DFT results

HSE06 gives a zinc-on-vanadium substitution (Zn$_{V}$) in zircon-type scandium vanadate (1/6 substitution) (remark: doubtful: it includes the strain energy of another functional's geometry) a substitutional energy of 11.38 eV. N12 gives the Ti$_{4}$InGeC$_{2}$(11-20) surface [P-6m2] (7.7 Å slab) (remark: doubtful: it includes the strain energy of another functional's geometry) a specific surface energy of 2.41 J/m2. HSE06 predicts that IrPt [P4/nmm] has a density of electronic states g(E) within roughly 0.4 eV on either side of the Fermi level of 0.827 states/eV per atom. RS-DDH predicts that FrMnBr3 [P63/mmc] (remark: not the ground state) has a calculated largest E$_{g}$ near the Fermi energy of 4.820 eV, a calculated energy of the lowest unoccupied state relative to the highest occupied state of 4.820 eV and a maximum site-projected spin moment of 4.657 Bohr magnetons. HISS gives a (11-20) slab of lead manganese chloride (PbMn$_{2}$Cl$_{6}$) [P-31m] (6.4 Å slab) a CBM depth below vacuum of 3.03 eV. PBEsol predicts that a lead-on-yttrium substitution (Pb$_{Y}$) in yttrium scandium aluminum nitride (YScAl$_{2}$N$_{4}$) [R3m] (1/4 substitution) (remark: doubtful: the moment doesn't fit the electron count, so bands are partly filled on this k-mesh) has a total magnetization of the cell of 0.517 Bohr magnetons and a maximum site-projected spin moment of 0.075 Bohr magnetons. BEEF-vdW predicts that a (11-20) slab of NiSnBi intermetallic [R-3m] (8.5 Å slab) (remark: doubtful: it includes the strain energy of another functional's geometry) has a specific surface energy of 0.65 J/m2. r2SCAN predicts that a (10-10) slab of Cu$_{3}$Sn$_{2}$Bi intermetallic [P6$_{3}$/mmc] (3.6 Å slab) has a density of electronic states g(E) within roughly 0.2 eV on either side of the Fermi level of 0.513 states/eV per atom. rMS-RPBEl gives Pu2SeS [P4/mmm] a total magnetic moment per atom of 2.91 μB per atom. PBEsol predicts that the (110) surface of Cr2Mn3Al [P4/mmm] (5.9 Å film) (remark: doubtful) has a workfunction of 5.00 eV. HSE06 predicts that the (010) surface of La2ScTiO6 [P21/c] (5.7 Å film) (remark: doubtful: the result may have an error that comes from the set-up or the analysis) has a maximum site-projected spin moment of 0.600 Bohr magnetons. r2SCAN gives a gallium-on-nickel substitution (Ga$_{Ni}$) in palladium nickel germanide (PdNiGe) [P4/nmm] (doped with 12.5% gallium) a cell parameter a of 3.629 angstrom, a lattice constant c of 6.285 angstrom, an avg. dopant–NN distance (8 neighbors) of 2.533 angstrom and a relative change in mean atomic volume of 2.247 %. HSE06 predicts that a neutral F interstitial in MgZn5O6 [Pm] (24-atom cell) has a calculated largest E$_{g}$ near the Fermi energy of 2.752 eV and a calculated energy of the lowest unoccupied state relative to the highest occupied state of 0.000 eV. HSE06 gives the (11-20) surface of CsAcTe2 [R-3m] (7.2 Å film) a CBM depth below vacuum of 2.26 eV. HSEsol predicts that a (010) slab of magnesium zinc telluride (Mg$_{2}$ZnTe$_{3}$) [Cc] (6.7 Å slab) has a calculated smallest valence-to-conduction band gap at the same k-point of 2.821 eV. rMS-RPBEl predicts that As substituting for Se (4-fold site) in Cr4TiSe8 [P-3m1] (1 in 16) (remark: doubtful: it includes the strain energy of another functional's geometry) has a substitutional energy of 1.14 eV.